We ran DFT-r2SCAN on Pd7Sn3 [C2/m] and found that its formation energy is -0.49 eV per atom.

We ran rev-vdW-DF2 on W3Se3S2Te [Cm] (+4.5% shear strain between [100] and [010]) and found that its directionally averaged hole effective mass (harmonic mean) is 0.873 m₀, its median energy of optical transitions is 3.838 eV, its E(ε) − E(0) is 9.983 meV per atom and its shear stress σ_s is 3.452 GPa.

We ran r2SCAN+rVV10 on Al3Te2Se2 [C2/m] and found that its density of electronic states g(E) within roughly 0.2 eV on either side of the Fermi level is 0.210 states/eV per atom.

We ran DFT-r2SCAN on MnSn2 [I4/mcm] (+2.4% biaxial strain in the (110) plane, other dimensions held) and found that its net spin moment is 1.18 μ_B/atom.

We ran DFT (LDA) on alpha-Zr and found that its density of electronic states g(E) within roughly 0.2 eV on either side of the Fermi level is 1.129 states/eV per atom and its mean magnitude of the group velocity on the Fermi surface is 2.928 10⁵ m/s.

When V2Re7 [P-3m1] (-2.4% biaxial strain in the (0001) plane) is calculated with DFT-r2SCAN, the average volume per atom is 14.0 Å^3/atom.

We ran SevenNet-0 (machine-learned potential) on Cr3SiP [Cmcm] (remark: without LO-TO splitting) and found that its highest Γ-point phonon frequency is 442 cm^-1.

We ran DFT-r2SCAN on B6PBi3Sb2 [P3m1] (+1.6% uniaxial strain along [1-100]) and found that its average volume per atom is 18.5 Å^3/atom.

We ran DFT-PBEsol on Mg2CdHg4Te7 [R3m] and found that its formation energy is -0.36 eV per atom.

We ran GAM on NiRhAl2 [Fm-3m] and found that its density of electronic states g(E) within roughly 0.2 eV on either side of the Fermi level is 0.628 states/eV per atom, its mean magnitude of the group velocity on the Fermi surface is 4.712 10⁵ m/s, its polycrystalline shear modulus in the Voigt-Reuss-Hill approximation is 66.04 GPa, its E_Hill is 175.0 GPa, its c11 is 199.0 GPa and its c12 is 150.6 GPa.

We ran DFT-r2SCAN on NbMo2Ni [R-3m] and found that its average volume per atom is 15.2 Å^3/atom.

When Zr5Ti3Co2Ag6 [I4mm] is calculated with PET-OMat-S (machine-learned potential), the average volume per atom is 18.0 Å^3/atom.

When NiPdIn2 [Pmm2] (+0.5% biaxial strain in the (001) plane) is calculated with GAM, the density of electronic states g(E) within roughly 0.4 eV on either side of the Fermi level is 0.447 states/eV per atom, the E(ε) − E(0) is 0.481 meV per atom and the average in-plane stress (tensile positive) is 1.047 GPa.

When Mg4Cd4S7Se [P3m1] (on the lattice of Mg4Zn4S7Se) is calculated with DFT-PBEsol, the directionally averaged hole effective mass (harmonic mean) is 0.566 m₀.

We ran DFT-r2SCAN on Na2CoS2 [Ibam] and found that its net spin moment is 0.60 μ_B/atom.

We ran MACE-MPA-0 (machine-learned potential) on KAu2P [I-42d] (+0.75% biaxial strain in the (001) plane) (remark: doubtful) and found that its average volume per atom is 31.9 Å^3/atom.